Simulation summary

Co4ZrP2 (P4_2/mnm), neutral V_Zr center, 28-atom supercell / BEEF-vdW / mean density of states in a window of roughly ±0.4 eV centred on EF: 1.079 states/eV per atom / spin polarisation in the vicinity of the Fermi level: -1.78 % / total magnetic moment per cell: 0.943 μ_B / largest atomic spin magnetic moment: 0.072 μ_B
Pd3PtCa2Si4 (P-4m2) / r2SCAN+SOC / mean density of states in a window of roughly ±0.4 eV centred on EF: 0.431 states/eV per atom